Computed values

Task: estimate the r2SCAN result for substitutional Sc on the Al site at the [001](110) unstable stacking fault in cubic ruthenium aluminide (RuAl) [Pm-3m] (remark: this method probably overstates the magnetism).
Answer: magnetic moment of Sc at the site nearest the fault plane 0.02 μB and magnetic moment of Sc far from the fault 0.00 μB